Simulation summary

Sn3CuAu2(1 0 0) surface (C2/m), 19.5 Å slab
functional: r²SCAN
mean nearest-neighbour distance: 2.697 angstrom
slab thickness between the outermost nuclei: 18.36 angstrom
shortest interatomic distance d_min: 2.603 angstrom

ZrB12(0 0 1) surface (Fm-3m), 11.0 Å slab
functional: r²SCAN
mean nearest-neighbour distance: 1.747 angstrom
slab thickness between the outermost nuclei: 9.727 angstrom
shortest interatomic distance d_min: 1.640 angstrom